With LDA, we obtain for a neutral Te-site vacancy (VTe) (site 3 of 4) in Cd5HgTe6 (R3) (24-atom cell, from the pure elements) (remark: doubtful: it includes the strain energy of another functional's geometry) a defect formation enthalpy ΔH_f of 2.5 eV.
Calculations on a neutral Pt-site vacancy (VPt) (site 1 of 4) in Pt9Cu2Ga (P4/mmm) (48-atom cell, from the pure elements) with PBEsol yield a defect formation enthalpy ΔH_f of 0.9 eV.
With MACE-MPA-0 (machine-learned potential), we obtain for neutral antisite Pb on the Se sublattice (PbSe) (site 3 of 4) in MgPb7Se8 (P-1) (32-atom cell, from the pure elements) a defect formation enthalpy ΔH_f of 2.4 eV.
With r2SCAN+SOC, we obtain for a neutral C-site vacancy (VC) (site 2 of 6) in Cr3WMo2C6 (P3m1) (48-atom cell, from the pure elements) (remark: doubtful: it includes the strain energy of another functional's geometry) a defect formation enthalpy ΔH_f of 2.2 eV.
Calculations on a neutral Te-site vacancy (VTe) (site 4 of 6) in Sc2BiSbTe6 (Cm) (30-atom cell, from the pure elements) with r2SCAN+D3(BJ)-ATM yield a defect formation enthalpy ΔH_f of 2.8 eV.
With LDA, we obtain for neutral antisite Pt on the Ca sublattice (PtCa) in CaPt2Ga2 (P4/nmm) (30-atom cell, from the pure elements) (remark: doubtful: it includes the strain energy of another functional's geometry) a defect formation enthalpy ΔH_f of 3.4 eV.
With r2SCAN+rVV10, we obtain for a neutral S vacancy (site 4 of 10) in NbTi2Mo2S10 (Cm) (30-atom cell, from the pure elements) (remark: doubtful: it includes the strain energy of another functional's geometry) a defect formation enthalpy ΔH_f of 2.4 eV.
With HSE06, we obtain for neutral antisite Sn on the Ge sublattice (SnGe) in La2SnGe2 (P4/mbm) (30-atom cell, from the pure elements) (remark: doubtful: it includes the strain energy of another functional's geometry) a defect formation enthalpy ΔH_f of 0.3 eV.